First-principles data

[DFT (PBEsol)] Os2Al3 in #139, Al-site vacancy (remark: the same calculation in r2SCAN missed its lab check on diffusion in compounds; uses lower magnetic states in which it wasn't relaxed): effective formation energy at 300 °C and exact stoichiometry = 2.37 eV